Computed values

1. CeSeF (P6₃/mmc, No. 194): SevenNet-l3i5 (machine-learned potential) Hill-averaged shear modulus GH 39.66 GPa, modulus of elasticity (Hill average) 100.7 GPa, c11 147.5 GPa, c12 75.49 GPa, c13 32.65 GPa, c33 104.8 GPa
2. Mg₂ZnAs₂ (Ibam, No. 72): PET-OMat-S (machine-learned potential) Hill-averaged shear modulus GH 26.57 GPa, modulus of elasticity (Hill average) 68.87 GPa, Poisson's ratio (Hill) 0.296, longitudinal sound velocity vl (polycrystalline) 4.597 km s⁻¹, isotropic aggregate VS 2.475 km s⁻¹, θD^el 302.1 K
3. Ru₂PtAl₃ (P4/mmm, No. 123): SevenNet-l3i5 (machine-learned potential) Hill-averaged shear modulus GH 58.11 GPa, modulus of elasticity (Hill average) 159.2 GPa, c11 292.6 GPa, c12 169.9 GPa, c13 158.6 GPa, c33 280.4 GPa
4. lithium hexafluoroplumbate (Li₂PbF₆) (R3, No. 146): PBEsol+D3 Hill-averaged shear modulus GH 17.53 GPa, modulus of elasticity (Hill average) 44.56 GPa, c11 69.61 GPa, c12 28.80 GPa, c13 16.58 GPa
5. Ca2GaSe4 (P21/c): r2SCAN meta-GGA Hill-averaged shear modulus GH 19.35 GPa, modulus of elasticity (Hill average) 48.62 GPa, Poisson's ratio (Hill) 0.256, longitudinal sound velocity vl (polycrystalline) 3.724 km s⁻¹, isotropic aggregate VS 2.132 km s⁻¹
6. Pt₇Co₄ (P1̄, No. 2): EAM (force field) Hill-averaged shear modulus GH 71.56 GPa, modulus of elasticity (Hill average) 196.9 GPa, Poisson's ratio (Hill) 0.376, longitudinal sound velocity vl (polycrystalline) 4.471 km s⁻¹, isotropic aggregate VS 1.996 km s⁻¹, θD^el 281.9 K
7. Be₂Si₂P₃As (P1, No. 1), ordering with P1 symmetry, 58% of pairs unlike: PET-OMat-S+D3(BJ) (machine-learned potential) Hill-averaged shear modulus GH 63.97 GPa, modulus of elasticity (Hill average) 156.1 GPa, maximum phonon frequency at Γ (simulation cell) 637.0 cm-1, total energy with respect to the C2-ordered phase 39.12 meV/atom, Poisson's ratio (Hill) 0.220, longitudinal sound velocity vl (polycrystalline) 7.717 km s⁻¹
8. ScCoF₆ (R3̄, No. 148): PET-OMat-S (machine-learned potential) Hill-averaged shear modulus GH 31.91 GPa, modulus of elasticity (Hill average) 67.46 GPa, c11 62.73 GPa, c12 -18.46 GPa, c13 21.24 GPa, c33 84.20 GPa
9. CoPt₅Si₃ (I4̄m2, No. 119): PET-OMat-S (machine-learned potential) Hill-averaged shear modulus GH 64.38 GPa, modulus of elasticity (Hill average) 175.0 GPa, c11 289.4 GPa, c12 178.7 GPa, c13 152.6 GPa, c33 313.4 GPa
10. W2Mo2CrC5 (Amm2): PET-OMat-S (machine-learned potential) Hill-averaged shear modulus GH 245.3 GPa, modulus of elasticity (Hill average) 597.1 GPa, Poisson's ratio (Hill) 0.217, longitudinal sound velocity vl (polycrystalline) 7.828 km s⁻¹, isotropic aggregate VS 4.706 km s⁻¹, θD^el 717.7 K
11. Rb2LaYTe4 (P2/m): SevenNet-0 (machine-learned potential) Hill-averaged shear modulus GH 9.85 GPa, modulus of elasticity (Hill average) 25.58 GPa, Poisson's ratio (Hill) 0.298, longitudinal sound velocity vl (polycrystalline) 2.694 km s⁻¹, isotropic aggregate VS 1.444 km s⁻¹, θD^el 140.5 K
12. Ni₃Cu₇ (C2/m, No. 12): EAM (force field) Hill-averaged shear modulus GH 58.21 GPa, modulus of elasticity (Hill average) 154.7 GPa, Poisson's ratio (Hill) 0.329, longitudinal sound velocity vl (polycrystalline) 5.093 km s⁻¹, isotropic aggregate VS 2.572 km s⁻¹, θD^el 378.0 K
13. Cd3HgS3Se (Amm2): Stillinger-Weber (force field) Hill-averaged shear modulus GH 34.13 GPa, modulus of elasticity (Hill average) 86.24 GPa, Poisson's ratio (Hill) 0.264, longitudinal sound velocity vl (polycrystalline) 4.286 km s⁻¹, isotropic aggregate VS 2.429 km s⁻¹, θD^el 272.9 K
14. MnFePd₂Ni₄ (P4/mmm, No. 123): PET-OMat-S (machine-learned potential) Hill-averaged shear modulus GH 81.64 GPa, modulus of elasticity (Hill average) 210.8 GPa, c11 237.1 GPa, c12 132.8 GPa, c13 137.1 GPa, c33 226.9 GPa
15. WO3 (R-3c), on the lattice of TeO3: r2SCAN meta-GGA Hill-averaged shear modulus GH 101.1 GPa, modulus of elasticity (Hill average) 226.7 GPa, c11 217.1 GPa, c12 -40.24 GPa, c13 83.63 GPa, c33 313.4 GPa
16. Cd₂ZnS₃ (Cc, No. 9): PET-OMat-S (machine-learned potential) Hill-averaged shear modulus GH 22.09 GPa, modulus of elasticity (Hill average) 58.75 GPa, Poisson's ratio (Hill) 0.330, longitudinal sound velocity vl (polycrystalline) 4.417 km s⁻¹, isotropic aggregate VS 2.226 km s⁻¹, θD^el 257.7 K
17. Mg₄CdHgSn₂Se₈ (Pm, No. 6): PET-MAD-S 1.6 (machine-learned potential) Hill-averaged shear modulus GH 12.58 GPa, modulus of elasticity (Hill average) 34.26 GPa, Poisson's ratio (Hill) 0.362, longitudinal sound velocity vl (polycrystalline) 3.514 km s⁻¹, isotropic aggregate VS 1.634 km s⁻¹, θD^el 180.0 K
18. Pt₃ZrO (Pm3̄m, No. 221): MACE-MPA-0 (machine-learned potential) Hill-averaged shear modulus GH 42.66 GPa, modulus of elasticity (Hill average) 120.6 GPa, c11 317.6 GPa, c12 190.2 GPa, c44 32.44 GPa, Poisson's ratio (Hill) 0.414
19. Ba2MgSO6 (Fm-3m): GGA-PBEsol Hill-averaged shear modulus GH 76.75 GPa, modulus of elasticity (Hill average) 194.2 GPa, c11 194.2 GPa, c12 109.5 GPa, c44 114.2 GPa
20. Cs2Rb2KCuP2 (R-3m): MACE-MPA-0 (machine-learned potential) Hill-averaged shear modulus GH 4.69 GPa, modulus of elasticity (Hill average) 12.72 GPa, c11 27.95 GPa, c12 12.23 GPa, c13 1.81 GPa, c33 44.55 GPa
21. Rh₂CoAl₃ (Cmmm, No. 65): SevenNet-0 (machine-learned potential) Hill-averaged shear modulus GH 40.84 GPa, modulus of elasticity (Hill average) 113.6 GPa, Poisson's ratio (Hill) 0.391, longitudinal sound velocity vl (polycrystalline) 5.567 km s⁻¹, isotropic aggregate VS 2.357 km s⁻¹, θD^el 337.3 K
22. BaCa₃Mg₄P₄H₄ (I4mm, No. 107): GGA-PBEsol Hill-averaged shear modulus GH 29.28 GPa, modulus of elasticity (Hill average) 72.19 GPa, c11 99.45 GPa, c12 31.80 GPa, c13 30.30 GPa
23. CaTaO₂ (C2/m, No. 12): PET-OMat-S (machine-learned potential) Hill-averaged shear modulus GH 71.70 GPa, modulus of elasticity (Hill average) 188.6 GPa, maximum phonon frequency at Γ (simulation cell) 475.2 cm-1, Poisson's ratio (Hill) 0.315, longitudinal sound velocity vl (polycrystalline) 5.486 km s⁻¹, isotropic aggregate VS 2.849 km s⁻¹
24. Hg5ZnS3Se3 (P3m1): Stillinger-Weber (force field) Hill-averaged shear modulus GH 23.54 GPa, modulus of elasticity (Hill average) 62.84 GPa, c11 97.32 GPa, c12 49.23 GPa, c13 44.25 GPa, c33 100.8 GPa